{"compound": "CaSc4In5 intermetallic", "space_group": "P4/mmm", "method": "r2SCAN meta-GGA", "elastic constant (C11) [GPa]": 69.0, "elastic constant (C12) [GPa]": 57.3, "elastic constant (C13) [GPa]": 57.7, "elastic constant (C33) [GPa]": 71.4, "elastic constant (C44) [GPa]": 54.6, "elastic constant (C66) [GPa]": 55.6}